r²SCAN+rVV10 run on C₁₀H₁₇N₃O₆ [P1̄] finished: energy above the hull (EAH) = 366 meV per atom, cohesive energy per atom = 4.38 eV/atom, volumetric mass density = 1.45 g/cm^3
r²SCAN+rVV10 run on EuHI [P4/nmm] finished: energy above the hull (EAH) = 0.0 meV per atom, cohesive energy per atom = 3.41 eV/atom, volumetric mass density = 6.30 g/cm^3, heat of formation with spin-orbit effects included = -1.335 eV/atom